Na2Cd2PSb (space group R3m); PET-OMat-S (machine-learned potential); softest optical mode frequency at q = 0 (negative if unstable) 51.49 cm-1